With r²SCAN+rVV10, we obtain for the reaction Si-N + CH3OH → Si-OCH3 + H-N of one molecule with one Si-N bond in amorphous Si₄₀O₄₀N₁₈C₁₀H₁₄ cell representing SiOCN with 11 at.% H (at one 1.72 Å bond picked as typical, with the attacked Si bonded to 2 O and 2 N, and the leaving N to 3 Si at angles of 122° and 127° to the bond, before the molecule comes) (remark: the glass is a bond-switching model) a Bader effective charge of the Si being attacked of 3.18 e and a Bader charge on the leaving N atom of -2.30 e. Calculations on the surface reaction SiCl₄(a) → SiCl₃(a) + Cl(a) on the Si termination of Mo₃Si(110) in the presence of 5.9 preadsorbed Si atoms per nm² (1.35 nm² surface supercell) with RPBE//rev-vdW-DF2 (remark: the clean surface's value is doubtful; it binds differently on the clean surface) yield a TS energy shift, covered minus clean surface, gas-referenced of 0.72 eV. Calculations on a Tc substitutional on Zr (TcZr) in monoclinic ZrO₂ (μ_tot(q = -4) = 1 μB, μ_tot(q = -5) = 0 μB) with HISS (remark: one charge is never the lowest (negative U); such barriers missed their lab check, and real ones can be far lower) yield a classical barrier for electron capture at charge state -4 (configuration-coordinate diagram) of 0.05 eV and a nonradiative electron capture barrier in the Marcus approximation, charge state -4 before capture of 0.05 eV. Calculations on a free-standing (001) film of 6 cation layers cut from polar orthorhombic (Pca21) Hf0.5Zr0.5O2 (polar axis c, Hf and Zr in alternate planes, 1×2 cell, with 2 × (OH⁻ added on the positive face and H⁺ added on the negative face), doped with 2 In for Hf and 1 O vacancy per 53 Å² cell, dopants in the outermost cation layer at the polarization's positive face) with r²SCAN on r²SCAN+rVV10 geometries (remark: the same calculation in r2SCAN+rVV10 missed its lab check; includes a lasting rearrangement of the host; includes a rearrangement of a face with the dopants in the middle) yield an E(In at site) − E(In at mid-film), negative if favorable of -0.196 eV per In. With r²SCAN+rVV10//rev-vdW-DF2, we obtain for the reaction CH₂NH* → CH₂* + NH* on Al/Cu-terminated η2-CuAl(001) (axes b < c < a) (remark: the same calculation in rev-vdW-DF2 missed its lab check) an activation barrier relative to the adsorbed reactant of 1.81 eV and an E_TS relative to the gas-phase reactant of -0.39 eV. Calculations on the reaction Ru(chd)(CO)3* → Ru(CO)3* + chd* on Al-terminated RuAl(100) precovered with 4.3 C2H5 per nm² (1.61 nm² cell, chd: 1,3-cyclohexadiene) with r²SCAN+rVV10//rev-vdW-DF2 (remark: the same calculation in rev-vdW-DF2 missed its lab check on clean surfaces' barriers; any barrier to entering the layer is left out) yield an E_TS relative to the gas-phase reactant of 0.09 eV. Calculations on the Ge-Ge pair (GeAl–GeAl) in corundum (Al₂O₃) (charge -1, spin 1/2, about C1 symmetry, nucleus: O with 3 Al at 1.82 to 1.94 Å and 1 Ge at 2.04 Å, 2.04 Å from the atom with the most spin) with r²SCAN on HSE06 geometries (remark: this charge is never the stable one) yield an eQV_zz/h at the ¹⁷O nucleus of 2.15 MHz and a spin density integrated over the atom's Voronoi cell of 0.157 electrons. Calculations on an ordered monolayer of the phosphonic acid C18H39O3P (R-PO(OH)2 → RPO3H* + ½ H2, R = octadecyl) on unmodified aluminum (111) with optB88-vdW on rev-vdW-DF2 geometries (remark: this kind of calculation missed its lab check) yield a most stable coverage by energy per molecule (among 3.63, 4.15 and 4.84) of 3.63 molecules/nm². With DFT (r2SCAN), we obtain for a Co substitutional on Hf (CoHf) in cubic HfC (space group Fm3̄m, no. 225) a net Bader charge of cobalt of 0.80 e, a Co magnetic moment of 0 Bohr magnetons, an Ω_rel of -6.3 Å^3 and a d_min(Co-C) of 2.28 angstrom. With DFT (r2SCAN), we obtain for the 17 O atoms (those within 4 Å of the defect) at an O vacancy with one H 2.3 Å away (charge -1; as H on metal; the missing O was bonded to 1 In and 3 Zn; the metals nearest to the vacant site are In at 1.5 Å, Zn at 1.7 Å, Zn at 1.9 Å, Zn at 2.4 Å and Zn at 3.4 Å) in amorphous ternary oxide containing indium and zinc in a mole ratio of 1 to 1 (remark: not checked against measurements; a learned potential made the glass; it may ionize in a larger cell; metals trap two of the electrons, and in HSE06 such forms are almost never as stable as charge +1; without the cell's charged background, about 0.2 eV higher per unit of positive charge) a mean O 1s binding energy shift in the initial-state approximation, relative to the same atoms without the defect of 0.08 eV. With ωB97M-V/SMD//B3LYP-D4, we obtain for the intermediate in the aqueous cleavage of the Si-O bond of Si(OH)2-O in the ring Si(OH)2O(SiH2O)2 (a cluster model of strained SiO2) by two HF (3 further explicit waters, etchant at 1 mol/L, its parts already together, associative path; at this point: adduct) a Wiberg bond order between the central Si and the leaving O of 0.50, an IAO atomic charge at the Si centre of 1.91 e, an IAO atomic charge on the departing O atom of -1.00 e and a Wiberg bond index of the newly formed Si–F bond of 0.49. Calculations on an O atom (bonded to 1 In and 2 Ga; 2.78 Å from the defect) at interstitial H (charge -1; as H on metal; nearest metals Ga at 1.6 Å, In at 2.0 Å, Ga at 2.7 Å, In at 2.7 Å and Ga at 3.3 Å) in amorphous ternary oxide containing indium and gallium in a mole ratio of 1 to 1 with LAK on r²SCAN geometries (remark: such values missed their lab check; a learned potential made the glass; usually not the lowest form at this charge) yield an electric quadrupole coupling constant C_Q of the O-17 nucleus of 4.69 MHz. Calculations on the reaction 7/2 W(s) + SiH(CH3)3(g) → 1/2 WSi2(s) + 3 WC(s) + 5 H2(g) with rev-vdW-DF2 (remark: not checked against measurements) yield a reaction energy (electronic) of 0.30 eV, a ΔG_rxn (200 °C, each gas at 1 bar) of -2.46 eV, a ΔG_rxn (300 °C, each gas at 1 bar) of -2.84 eV and a ΔG_rxn (400 °C, each gas at 1 bar) of -3.24 eV. Calculations on the gas-phase dissociation Ti(CH2tBu)Cl3 → TiCl3 + CH2tBu with PBE0-D3(BJ)//ωB97X-D3(BJ) (remark: not checked against measurements) yield a D_0 of 2.08 eV. With RPBE, we obtain for Pt solute at the (112̄2)[11̄00] symmetrical tilt grain boundary in hcp Ru (1 solute atom per 0.95 nm²) (remark: only its sign in r2SCAN was checked against measurements) a free-surface minus interface segregation energy per solute atom (Rice-Wang, negative = embrittling), with the most stable site on either fracture surface of -0.71 eV. With BEEF-vdW on rescaled rev-vdW-DF2 geometries, we obtain for a subsurface F interstitial in TiSi(210) (Si/Ti termination) (axes b < c < a, 1.0 F atoms/nm², most stable site up to 2.15 Å deep) (remark: the same calculation in rev-vdW-DF2 missed its lab check on pure metals; a host atom moved far off its site) a ΔE_abs(F) vs. HF(g) − ½ H₂(g) (< 0 exothermic) of 1.49 eV and an energy referenced to fluorine adsorbed on the surface of 2.96 eV.